Calculated properties

## Tl2MgSnSe4 (space group I-42m)
r2SCAN+rVV10 results
E_f: -0.73 eV atom⁻¹